crystal  space group  functional  result
C12H8CoN8  P-1, no. 2  r²SCAN+rVV10  elastic tensor component C11 23.3 GPa; elastic tensor component C12 11.0 GPa; elastic tensor component C13 9.4 GPa; elastic tensor component C22 30.0 GPa; elastic tensor component C23 17.2 GPa; elastic tensor component C33 35.4 GPa
Li3CuF7  Cm, no. 8  r2SCAN meta-GGA  net spin moment 0.00 μB per atom